Calculated properties

crystal; symmetry; case; method; remark; result; experimental value
(100) Ti₂ZrHfN₄ surface; I4/mmm; 11.0 Å thick film; DFT (PBEsol); -; work function 2.49 eV; -
InSc₂YN₄; I4̄m2; substitutional calcium on the yttrium site (Ca_{Y}), 1 of 4 replaced; DFT (PBEsol); -; "lattice constant a 4.618 Å; lattice constant c 9.262 Å; mean distance from the doped site to its 6 nearest neighbours 2.370 Å; change in volume per atom -0.228 %"; -
LaPb₂PO₆; Fm3̄m; -; revPBE; -; formation energy -1.70 eV per atom; -
GaIn₃Se₄; P3m1; neutral indium vacancy (V_{In}) (site 3 of 3), 32-atom simulation cell; PBE+D3(BJ); -; "mean outward shift of the defect site's first shell of neighbours -0.771 Å; largest shift of a host atom 1.337 Å"; -
ZnSiO3; C2/m; -; DFT (PBE); -; bulk modulus 109 GPa; ZnSiO3 (high-pressure P21/c clinopyroxene): bulk modulus 68 GPa (high-pressure phase, K0 referred to zero pressure)
SnSiGe2; Pm; -; DFT (LDA); -; volume 23.7 Å³ per atom; -
Al2S3; R-3c; -; DFT (PBEsol); -; calculated smallest direct gap 2.685 eV; Al2S3 (P61): band gap 4.1 eV
HfSSe; P3m1; sheet, 2 layers; HSE06@PBE; -; calculated band gap 1.44 eV; -
monoclinic HfO2; P21/c; (010) surface, 7.8 Å film; DFT (PBE); -; electron affinity 1.91 eV; HfO2 (phase not stated): electron affinity 2.7 eV
HgRu₃B; Pm3̄m; -; SevenNet-0 (machine-learned potential); -; volume 14.4 Å³ per atom; -
wurtzite AlP; P63mc; -; DFT (PBEsol); doubtful: it includes the strain energy of another functional's geometry; formation energy -0.57 eV per atom; AlP (F-43m): formation enthalpy -166.5 kJ/mol (single crystal, 298 K)
wurtzite aluminum nitride; -; (0001) biaxial strain, ε_∥ = -1.5%; HSE06@PBE; -; "calculated widest gap near the Fermi level 5.718 eV; calculated gap between filled and empty levels 5.718 eV"; unstrained AlN (wurtzite, P63mc): band gap 6.2 eV (300 K, direct)
cristobalite-type boron phosphate; -; neutral phosphorus vacancy (V_{P}), 48-atom simulation cell; DFT (r2SCAN); -; "mean outward shift of the defect site's first shell of neighbours -0.066 Å; largest shift of a host atom 0.236 Å"; -
GaMoAs; I4mm; -; PET-OMat-S (machine-learned potential); -; "shear modulus (Hill average) 121.2 GPa; Young's modulus (Hill average) 283.5 GPa; elastic constant C11 301.2 GPa; elastic constant C12 100.3 GPa; elastic constant C13 57.65 GPa; elastic constant C33 262.8 GPa"; -
Y2CoGa8; P4/mmm; In substituting for Ga (site 3 of 3), 6.25% In; DFT (LDA); -; "lattice constant a 4.161 Å; lattice constant c 10.85 Å; mean distance from the doped site to its 12 nearest neighbours 2.979 Å; change in volume per atom 1.721 %"; -
HfZrTiN3; P3m1; neutral Zr-on-Hf antisite, 24-atom cell, from the pure elements; PET-OMAD-S (machine-learned potential); -; formation energy 0.02 eV; -
NaCl-type rubidium iodide; -; neutral iodine vacancy (V_{I}), 32-atom simulation cell; PBE+D3(BJ); doubtful: the moment doesn't fit the electron count, so bands are partly filled on this k-mesh; "net spin moment of the cell 0.856 μB; largest spin moment on one atom 0.134 μB"; -
karrooite (magnesium dititanate); Cmcm; (001) facet, 15.0 Å thick film; MACE-MPA-0 (machine-learned potential); -; surface energy 1.11 J/m²; -
ZnCdO₂; P3m1; substitutional cobalt on the zinc site (Co_{Zn}), 1 of 9 replaced; DFT (PBEsol); -; "lattice constant a 3.374 Å; lattice constant c 5.643 Å; mean distance from the doped site to its 4 nearest neighbours 1.949 Å; change in volume per atom -0.220 %"; -
Zn₄SO₃; P4̄3m; neutral zinc vacancy (V_{Zn}), 32-atom supercell, referenced to the pure elements; DFT (PBE); -; formation energy 4.29 eV; -
Pb₃Se₂Te; P2₁/m; -; SevenNet-0 (machine-learned potential); -; volume 31.9 Å³ per atom; -
rutile (titanium dioxide); -; neutral oxygen vacancy (V_{O}), oxygen-rich, 24 atoms/cell; revPBE; doubtful: it includes the strain energy of another functional's geometry; formation energy 4.62 eV; -
corundum V2O3; R-3c; neutral V vacancy, 40-atom cell; DFT (PBE); -; "density of states within about 0.4 eV of the Fermi level 0.543 states/eV per atom; spin polarisation near the Fermi level 33.34 %; net spin moment of the cell 15.43 μB; largest spin moment on one atom 1.384 μB"; -
Bi3SbSeTe5; Cm; -; hybrid DFT (HSE06); -; calculated band gap 0.38 eV; -
MoWS₄; P6̄m2; substitutional iron on the molybdenum site (Fe_{Mo}), 1 of 4 replaced; DFT (PBE); -; largest spin moment on one atom 1.916 μB; -
TiTaNbC3; P3m1; -; DFT (PBEsol); -; "lattice constant a 3.115 Å; lattice constant c 7.601 Å"; -
(100) D023 zirconium trialuminide surface; I4/mmm; 6.0 Å thick film; DFT (r2SCAN); -; work function 4.38 eV; ZrAl3 (phase not stated): work function 3.31 eV (1400 K, approximate)
(112̄0) Cd₂SSe surface; P3m1; 8.4 Å thick film; DFT (PBEsol); -; electron affinity 4.28 eV; -
ScVBr6; P-31m; -; rVV10; doubtful; "density of states within about 0.4 eV of the Fermi level 0.420 states/eV per atom; spin polarisation near the Fermi level 99.75 %"; -
zinc-blende ZnTe; -; -; HSE06@PBE; -; calculated smallest direct gap 1.946 eV; band gap 2.3 eV (bulk)
TiVO4; Cmmm; neutral V vacancy, 24-atom cell, from the pure elements; DFT (PBEsol); -; formation energy 6.68 eV; -
GePb₂; I4̄m2; neutral germanium on the lead site (Ge_{Pb}) (next to 2 Ge and 2 Pb), lead-rich, 30 atoms/cell; DFT (PBEsol); doubtful: it includes the strain energy of another functional's geometry; formation energy -0.89 eV; -